Simulation summary

According to r2SCAN meta-GGA, TiRe3Pd10Cu2 in Pmmm has a density of states within about 0.4 eV of the Fermi energy of 0.738 states/eV per atom, a spin polarization P close to the Fermi level of 15.17 % and a largest atomic spin magnetic moment of 2.708 Bohr magnetons. At the r2SCAN+D3(BJ) level, Ti3Nb2 in I4/mmm shows a density of states within about 0.2 eV of the Fermi energy of 1.586 states/eV per atom. At the AM05 level, the (11-20) surface of CsGaBiH in P3m1 (11.3 Å film) shows a calculated bandgap energy of 1.21 eV. At the r2SCAN+rVV10 level, the (001) Ta6Mo5Co surface in Immm (13.5 Å film) shows a WF of 4.82 eV. According to DFT (PBEsol), the (110) AuSn surface in P4/mmm (4.9 Å film) has an E_surf of 0.49 J m-2. According to HSE06 hybrid DFT, the (110) Sr2MgAg surface in P4/mmm (5.5 Å film) (remark: doubtful) has a density of states within about 0.2 eV of the Fermi energy of 0.915 states/eV per atom. At the DSH level, Sr2MoO5 in C2/m shows a calculated largest gap near EF of 6.060 eV and a calculated E_LUMO − E_HOMO of 6.060 eV. According to r2SCAN meta-GGA, PdAuCu2In4Sn8 in C2/m has an average bond length from Au to its 8 closest atoms of 2.856 angstrom and an average bond length from Pd to its 8 closest atoms of 2.795 angstrom.